{"compound": "a free-standing (100) film of 6 cation layers cut from antipolar orthorhombic (Pbca) ZrO2", "system": "indexed on a 10.1 × 5.3 × 5.1 Å cell, at +1.5% biaxial strain, bare", "method": "r2SCAN+rVV10", "remark": "not checked against measurements; it may have no barrier to the lower form; only metastable", "surface stress σs parallel to the 5.16 Å side of the cell (+ tensile, − compressive) [N/m]": -2.77, "surface stress σs perpendicular to the 5.16 Å cell vector (negative if compressive) [N/m]": 0.00, "magnitude of the surface shear stress along the 5.16 Å cell edge [N/m]": 0.00}